Computed values

- the reaction CNH2* → CNH* + H* on Mo(110): rev-vdW-DF2 (remark: this method missed its lab check) forward barrier Ea,fwd, referenced to the adsorbed reactant 1.12 eV
- amorphous Al2O3 with 7.2 F atoms/nm², C atom (bonded to H, 2 C and N; one of 2 alike) of intact adsorbed SiH3(NiPr2), adsorption density 0.90 nm⁻²: r2SCAN ΔSCF on r2SCAN+rVV10 geometries (remark: not checked against measurements; one small patch, and a learned potential made the glass; the surface is metastable, as it has a lower form; a bond of the surface opens) core-level C 1s binding-energy shift (relative to C bonded to H, N and 2 C in gaseous SiH3(NiPr2)) 0.95 eV, initial-state part of the C 1s shift (relative to C bonded to H, N and 2 C in gaseous SiH3(NiPr2)) 1.79 eV, final-state (screening) part of the C 1s shift (relative to C bonded to H, N and 2 C in gaseous SiH3(NiPr2)) -0.84 eV
- P42/nmc tetragonal HfO2, Sc on 6.25% of cation sites, compensating O vacancies on 1.56% of O sites, coherent with the (001) plane of the polar phase at -3% biaxial strain, in its own most stable orientation, one SQS supercell (Hf30Sc2O63): r2SCAN+rVV10 (remark: not checked against measurements) average high-frequency dielectric constant ε∞ 4.75
- amorphous Si3N4 with 4.3 NH2 and 4.3 NH per nm², carrying the product of N-H* + MoCl5 → N-MoCl4* + HCl, H2 adsorbed, 1.16 nm² cell, gas at 10 Pa: transition-state theory on HSE06-D3(BJ)//r2SCAN+rVV10 (remark: not checked against measurements; one patch of a glass that a learned potential made; the precursor's own reaction is doubtful; the slab has a lower form) log₁₀ of the equilibrium fractional surface coverage of the undissociated molecule at 250 °C, reactions excluded -7.3
- bare monoclinic HfO2(-111), band of the umbrella of CH3 bonded to N (mixed with the antisymmetric deformation of CH3 bonded to N; 2 modes per cell) at the reacting site after the step SiMe3(NMe2) → SiMe3* + NMe2*, 1.3 nm² cell: DFT-PBEsol (remark: not checked against measurements; the product may have lower forms) integrated IR absorption intensity per cell, polarised along the surface normal 1.8 km/mol
- N dangling bond (back-bonded to two Si) near the SiO2/Si3N4 interface, 6.0 Å from interface 2 on the amorphous Si3N4 side: HISS (remark: one site in one model; the same calculation in HSE06 missed its lab check) effective Hubbard correlation energy U of the defect at charge 0 1.40 eV
- bare Cu(111), inhibitor layer of hexamethyldisilazane (bound by SiMe3(NHSiMe3) → Si2C6H18N* + ½ H2), 1.48 nm² cell, 0.7 molecules per nm²: r2SCAN+rVV10 (remark: this layer may not form) electron work function 4.00 eV
- amorphous InGaZnO4 of low density (4.75 g/cm³), O atom (bonded to 2 In, 1 Ga and 1 Zn; 3.30 Å from the defect) at an O vacancy (charge +2; the missing O was bonded to 1 In and 2 Ga; nearest metals In at 2.0 Å, Ga at 2.7 Å, Ga at 3.0 Å, Ga at 3.2 Å and Ga at 3.7 Å): DFT-r2SCAN (remark: not checked against measurements; a learned potential made the glass; includes a lasting rearrangement of the glass; without the cell's charged background, about 0.2 eV higher per unit of positive charge; with the core hole its sign may differ) initial-state oxygen 1s core-electron binding energy minus its mean value in the film without defects 0.23 eV, initial-state O 1s core-level binding energy shift relative to the same atom in the defect-free structure -0.26 eV
- elementary step SiH2F2* → SiH2F* + F* at the Co/Si-terminated (100) surface of CoSi: harmonic transition-state theory on r2SCAN+rVV10//rev-vdW-DF2 (remark: the same calculation in rev-vdW-DF2 missed its lab check on barriers; it probably has a faster way to split; the slab's lower magnetic state isn't used) log₁₀ of the forward rate constant kf (s⁻¹) at 200 °C 7.7, log₁₀ of the forward rate constant kf (s⁻¹) at 300 °C 8.5, log₁₀ of the forward rate constant kf (s⁻¹) at 400 °C 9.0, log10(k_rev/s⁻¹) at 300 °C, per site at unit coverages 9.0, log10 of the reaction probability per incident gas molecule at 300 °C 0.0
- gaseous Ni(CO)3(CNMe), name: tricarbonyl(methyl isocyanide)nickel: ωB97X-D3(BJ) Hirshfeld charge of the nickel atom -0.09 e, Hirshfeld partial charge on each coordinated CO -0.02 e, Hirshfeld charge on the methyl isocyanide ligand 0.16 e
- transition state for gas-phase ligand exchange between Ta(CH3)3Cl2 and Si2H6 to give TaH(CH3)2Cl2 and CH3SiH2SiH3, singlet reaction channel: ωB97X-D3(BJ) breaking Ta–C bond length 2.36 Å, Ta–C Mayer BO (bond being broken) 0.61, breaking Si–H bond length 1.66 Å, Si–H Mayer BO (bond being broken) 0.36, interatomic distance R(Ta-H) of the incipient bond 1.81 Å, MBO(Ta···H) for the bond being formed 0.51
- quartz (silica) (P3_221, no. 154), complex formed by substitutional boron on the silicon site and substitutional arsenic on the silicon site, charge -1, spin 1/2, about C1 symmetry, nucleus: B with 4 O at 1.45 to 1.49 Å, part of the defect, 2.9 Å from the atom with the most spin: r2SCAN on HSE06 geometries (remark: this charge is never the stable one; in a test radical the isotropic part was over 25% off the all-electron value) a_iso(¹¹B) -8.77 MHz, dipolar hyperfine coupling T of ¹¹B (A∥ = a_iso + 2T) 1.73 MHz